According to transition-state theory on r²SCAN+rVV10, an isolated Na adatom on Mo(110) (remark: this method missed its lab check on barriers; only a scale, as the barrier is under 3 kT) has a surface-diffusion hop rate per path, lowest-barrier direction, 25 °C of 3.1e+11 s⁻¹, a surface-diffusion hop rate per path, lowest-barrier direction, 100 °C of 4.1e+11 s⁻¹, a surface-diffusion hop rate per path, lowest-barrier direction, 250 °C of 5.5e+11 s⁻¹ and a surface-diffusion hop rate per path, lowest-barrier direction, 400 °C of 6.5e+11 s⁻¹.